{"compound": "O interstitial near the Al2O3/GaN(0001) interface", "system": "5.1 Angstrom into the amorphous Al2O3 layer from interface 2, the N-face (000-1) GaN/Al2O3 interface, 0 state bonded to 2 Al + 1 O, -2 state bonded to 3 Al", "method": "TASK", "remark": "one site in one model; the same calculation in HSE06 missed its lab check", "transition level above valence band of GaN (0/-2) [eV]": 0.38}
{"compound": "gaseous MnCp(CO)(PF3)⁻", "system": "anion of: carbonyl(cyclopentadienyl)(trifluorophosphine)manganese", "method": "ωB97M-V//ωB97X-D3(BJ)", "ground-state spin multiplicity": 2}
{"compound": "aqueous oxidation of the Si-Sb bond of SiH2(OH)-SbH2 (a cluster model of antimony-doped silicon) by ClO⁻", "system": "3 extra explicit waters, c(etchant) = 1 mol/L, oxidation in one step", "method": "r²SCAN-D4/SMD//B3LYP-D4", "remark": "this method missed its lab check; the change with temperature is unreliable; only the oxidant's O transfer was searched, and its Cl transfer may be much faster", "log10 of the Eyring rate per bond in s⁻¹ (80 °C, 1 mol/L of etchant)": 6.7}
{"compound": "amorphous In-Ga-Zn oxide (In:Ga:Zn = 1:1:2)", "system": "O atom (neighbours Zn at 1.87 Å (which has 3 O), Zn at 2.06 Å (4 O), In at 2.23 Å (5 O), In at 2.30 Å (5 O); 3.11 Å from the defect) at an O vacancy (charge +2; the missing O was bonded to 2 In and 2 Zn; nearest metals Zn at 2.3 Å, In at 2.3 Å, In at 2.4 Å, Zn at 2.9 Å and Zn at 3.2 Å)", "method": "HSE06 ΔSCF on r²SCAN geometries", "remark": "not checked against measurements; a learned potential made the glass; includes a lasting rearrangement of the glass; without the cell's charged background, about 0.2 eV higher per unit of positive charge", "core-level O 1s binding-energy shift (relative to its element's mean in the defect-free film) [eV]": 0.42}
{"compound": "Br-substituted γ-InSe (R3m, 2% Br on the Se site, 3.4×10²⁰ cm⁻³)", "system": "bulk layered crystal, neutral periodic doping, site neighboring 3 In on the upper (+z) half of its layer, lattice not relaxed after doping (undoped r2SCAN+rVV10), site symmetry 3m, without SOC", "method": "LAK on r²SCAN+rVV10 geometries", "remark": "not checked against measurements; another form is close in energy, and other methods may prefer it", "shift of the valence band edge on doping (aligned at the host's cores) [eV]": -0.034, "spectral weight kept by the valence band edge [%]": 98, "share of the valence band edge on Br [%]": 0.4, "shift of the conduction band edge on doping (aligned at the host's cores) [eV]": -0.050, "spectral weight kept by the conduction band edge [%]": 98, "share of the conduction band edge on Br [%]": 1.0}
{"compound": "ZnO with 16.7% cation-site Co doping in the layered-hexagonal (h-BN-type) phase, layers held planar", "system": "stress-free, Zn40Co8O48 SQS supercell, one configuration", "method": "DFT-r2SCAN", "remark": "not checked against measurements", "lattice constant a [Å]": 3.423, "lattice constant c [Å]": 4.452}
{"compound": "Ru", "space_group": "P63/mmc, No. 194", "system": "sulfur diffusing interstitially", "method": "DFT-r2SCAN", "remark": "not checked against measurements; the small cell strains the interstitial, raising its energy; the small cell strains the saddle, raising its energy", "migration barrier for diffusion in three dimensions (without zero-point energy) [eV]": 1.08, "migration barrier for diffusion in three dimensions (with zero-point energy) [eV]": 1.07}
{"compound": "CH2NH2 adsorbed on Al/Cu-terminated θ-CuAl2(101)", "method": "RPBE//rev-vdW-DF2", "remark": "the same calculation in rev-vdW-DF2 missed its lab check", "formation energy (against CH4(g), NH3(g) and H2(g)) [eV]": 1.30}